Simulation summary

## CoPd2 (space group Immm)
r²SCAN results
remark: 70% if the elements aren't told apart
surface area fraction of the dominant form on the equilibrium crystal shape: 40 %

## rhombohedral Hf2V3Co (space group No. 166)
r²SCAN results
remark: 64% if the elements aren't told apart
surface area fraction of the dominant form on the equilibrium crystal shape: 31.8 %

## trigonal Sc3CuGa2 (space group No. 164)
r2SCAN+rVV10 results
remark: 51% if the elements aren't told apart
surface area fraction of the dominant form on the equilibrium crystal shape: 30 %

## orthorhombic Ca2Ga3Si (space group No. 25)
r2SCAN+rVV10 results
remark: 69% if the elements aren't told apart
surface area fraction of the dominant form on the equilibrium crystal shape: 51 %

## orthorhombic ordered W0.5Mo0.5 (space group No. 65)
r²SCAN results
remark: 50% if the elements aren't told apart
surface area fraction of the dominant form on the equilibrium crystal shape: 29 %

## tetragonal Ba2SrTi2O7 (space group No. 107)
r2SCAN+rVV10 results
surface area fraction of the dominant form on the equilibrium crystal shape: 46 %
crystal elongation from the Wulff construction: 1
formation energy E_f of 5 nm NPs: -3.303 eV/atom

## tetragonal Fe6RhAl (space group No. 123)
r²SCAN results
remark: 43% if the elements aren't told apart
surface area fraction of the dominant form on the equilibrium crystal shape: 26 %

## monoclinic Zr4CN3 (space group No. 12)
r²SCAN results
remark: 97% if the elements aren't told apart
surface area fraction of the dominant form on the equilibrium crystal shape: 65 %

## orthorhombic Y2ScIn (space group No. 63)
r²SCAN results
remark: 50% if the elements aren't told apart
surface area fraction of the dominant form on the equilibrium crystal shape: 34 %

## tetragonal Fe4Co5 (space group No. 139)
r2SCAN+rVV10 results
remark: 58% if the elements aren't told apart
surface area fraction of the dominant form on the equilibrium crystal shape: 31 %

## orthorhombic LiNb5Ru6 (space group No. 71)
r²SCAN results
remark: 48% if the elements aren't told apart
surface area fraction of the dominant form on the equilibrium crystal shape: 25 %

## tetragonal Nb8Os (space group No. 139)
r²SCAN results
remark: 63% if the elements aren't told apart
surface area fraction of the dominant form on the equilibrium crystal shape: 40 %

## NaBi5Nb4O18 (space group Cm)
r²SCAN results
surface area fraction of the dominant form on the equilibrium crystal shape: 20 %

## orthorhombic Sc3SeS2 (space group No. 71)
r2SCAN+rVV10 results
remark: 100% if the elements aren't told apart
surface area fraction of the dominant form on the equilibrium crystal shape: 65 %

## orthorhombic Sc5Hf5Si6 (space group No. 38)
r2SCAN+rVV10 results
remark: 45% if the elements aren't told apart
surface area fraction of the dominant form on the equilibrium crystal shape: 30 %

## TiNb3C4 (space group Cmmm)
r²SCAN results
remark: 100% if the elements aren't told apart
surface area fraction of the dominant form on the equilibrium crystal shape: 66 %